DFT results

formula, case, method, remark, result
clean Cu(110) surface, "reaction MoCl5 → MoCl5* (between the inhibitors) at a full inhibitor layer of aniline (bound by aniline → C6H6N* + ½ H2; 3.7 per nm²), 1.08 nm² cell, gas at 10 Pa", transition-state theory on rev-vdW-DF2//r2SCAN+rVV10, "not checked against measurements; each molecule is taken to wait as the bound ion; from a constrained structure, not a true saddle; the adsorbed precursor is ionized, so this holds only at about one per cell; the top may be a constrained point on the way into the layer; with estimated vibrations", "Arrhenius activation energy of the reaction from the adsorbed state (400 °C) 0.50 eV; log10 of the rate constant of the reaction from the adsorbed state in s⁻¹ (400 °C) 8.4; log10 of the forward rate per site in s⁻¹, ignoring the reverse reaction (400 °C) 3.3"
bare TiN(100), "reaction GaCl3 → GaCl2* + Cl* at a full inhibitor layer of butanethiol (bound by BuSH → C4H9S* + ½ H2; 5.6 per nm²), 1.78 nm² cell", rev-vdW-DF2//r2SCAN+rVV10, "not checked against measurements; other bonds change too; the inhibitors move aside, over an unknown barrier; the reference layer relaxed to a lower form", reaction energy (from the separated reactants to the adsorbed products) 0.78 eV
"bare cubic TaN(100), distorted", "reaction MoO2Cl2 → MoO2Cl* + Cl* at a full inhibitor layer of pyridine (bound by pyridine → C5H4N* + ½ H2; 5.2 per nm²), 1.54 nm² cell", optB88-vdW//r2SCAN+rVV10, "not checked against measurements; the adsorbed precursor is ionized, so this holds only at about one per cell; the ideal slab's distortion is peculiar to this cell; the reference layer relaxed to a lower form", activation barrier (from the adsorbed state) 2.87 eV
amorphous HfO₂ with 6.7×10¹⁴ OH/cm², "reaction Si3H8 → SiH2(SiH3)* + SiH3*, 1.19 nm² cell", r2SCAN+rVV10, this method missed its lab check on barriers; a higher saddle may lie on the way; a lower path may exist; one patch of a glass that a learned potential made; other bonds change too, activation barrier (from the adsorbed state) 1.05 eV; transition-state energy (relative to the separated reactants) 0.28 eV
amorphous SiO₂ with 4.1×10¹⁴ OH/cm², "reaction [C6H5O3P]H* + HfCl4 → [C6H5O3P]HfCl3* + HCl at a full inhibitor layer of phenylphosphonic acid (bound by PhPO3H2 + OH* → PC6H6O3* + H2O; 3.4 per nm²), less one molecule per cell,, 1.45 nm² cell, gas at 10 Pa", transition-state theory on ωB97M-V//r2SCAN+rVV10, "not checked against measurements; from a constrained structure, not a true saddle; one patch of a glass that a learned potential made; the constraint may raise the top; the products lie above the transition state; the slab has a lower form; with estimated vibrations", "log10 of the net rate per site in s⁻¹, ignoring competing reactions (150 °C) 4.2; log10 of the net rate per site in s⁻¹, ignoring competing reactions (250 °C) 4.1; log10 of the net rate per site in s⁻¹, ignoring competing reactions (350 °C) 4.1"
"amorphous Ta2O5 with 4.7 OH per nm², carrying the product of O-H* + RuCpEt(CO)2 → O-Ru(C5H5)(CO)2* + C2H6", "H2 adsorbed, 1.27 nm² cell", optB88-vdW//r2SCAN+rVV10, not checked against measurements; one patch of a glass that a learned potential made; the slab has a lower form, molecular adsorption energy (negative if bound) -0.10 eV
Si₀.₅Ge₀.₅(100)(2×1) at 1 ML H coverage (one H on each dimer atom), "reaction Ge-H* + Ru(EtCp)2 → Ge-Ru(EtCp)* + EtCpH (Ru(EtCp)2 = bis(ethylcyclopentadienyl)ruthenium), 1.22 nm² cell", HSE06-D3(BJ)//r2SCAN+rVV10, r2SCAN+rVV10 missed its lab check on barriers; one random arrangement of the alloy, activation barrier (from the adsorbed state) 1.92 eV; transition-state energy (relative to the separated reactants) 1.11 eV
"Mo(110), with half a layer of O in threefold hollows (2×1)", "reaction MoO2Cl2 → MoO2Cl* + Cl* at a full inhibitor layer of aniline (bound by aniline → C6H6N* + ½ H2; 3.9 per nm²), 1.82 nm² cell", optB88-vdW//r2SCAN+rVV10, "not checked against measurements; the inhibitors move aside, over an unknown barrier", reaction energy (from the separated reactants to the adsorbed products) 0.26 eV
amorphous Si3N4 with 4.3 NH2 and 4.3 NH per nm², "bis(cyclopentadienyl)dihydridomolybdenum adsorbed on a full inhibitor layer of acetic acid (bound by AcOH + NH2* → C2H3O2* + NH3; 4.3 per nm²), 1.16 nm² cell, gas at 10 Pa", transition-state theory on HSE06-D3(BJ)//r2SCAN+rVV10, not checked against measurements; one patch of a glass that a learned potential made; the slab has a lower form; with estimated vibrations, "log10 of the equilibrium fractional coverage by the intact molecule, ignoring reactions (250 °C) -5.2"
bare W(110), "reaction [C4H9S]* + Hf(MeCp)2Me(OMe) → Me* + [C4H9S]Hf(MeCp)2(OMe) (Hf(MeCp)2Me(OMe) = methoxo(methyl)bis(methylcyclopentadienyl)hafnium) at a full inhibitor layer of butanethiol (bound by BuSH → C4H9S* + ½ H2; 6.1 per nm²), less one molecule per cell,, 1.48 nm² cell, gas at 10 Pa", transition-state theory on rev-vdW-DF2//r2SCAN+rVV10, "not checked against measurements; from a constrained structure, not a true saddle; the reference layer relaxed to a lower form; with estimated vibrations", log10 of the rate constant of the reaction from the adsorbed state in s⁻¹ (250 °C) -41.8
amorphous RuO₂ film on Ru(0001) bearing 3.8 OH/nm² (model of the native oxide on Ru), "H2O adsorbed on a full inhibitor layer of acetic acid (bound by AcOH + OH* → C2H3O2* + H2O; 3.8 per nm²), 1.57 nm² cell", r2SCAN+rVV10, one patch of a glass that a learned potential made, shortest distance from the molecule's O to the surface's Ru 2.10 Å; shortest distance from the molecule's H to the surface's O 1.63 Å; elongation of the molecule's most stretched O-H bond on adsorption 4 %; net Bader charge of the adsorbed molecule 0.13 e
clean Ru(0001) surface, "bis(ethylcyclopentadienyl)ruthenium adsorbed on a full inhibitor layer of benzoic acid (bound by PhCOOH → C7H5O2* + ½ H2; 1.9 per nm²), less one molecule per cell,, 1.57 nm² cell, gas at 10 Pa", transition-state theory on r2SCAN+rVV10, "not checked against measurements; the inhibitors move aside, over an unknown barrier; with estimated vibrations", "log10 of the equilibrium fractional coverage by the intact molecule, ignoring reactions (250 °C) 0.0"